DFT results

InAuAl2P4 in Pmm2, -0.8% uniaxial strain along [010] / MACE-MPA-0 (machine-learned potential) / volume: 22 Å³/atom
CdSiMoO6 in P312, +3.6% uniaxial strain along [1-100] / PBEsol / lattice constant a: 5.047 Å / lattice constant c: 4.748 Å / density: 5.418 g/cm³ / mean distance to the nearest neighbour: 1.861 Å / shortest distance from Cd to its first shell of neighbours: 2.285 Å / longest distance from Cd to its first shell of neighbours: 2.378 Å